Simulation summary

At the PET-OMAD-S (machine-learned potential) level, Ga substituting for Si in MgRuRhSi [F-43m] (1 in 8) shows a substitution energy E$_{sub}$ of 0.9 eV.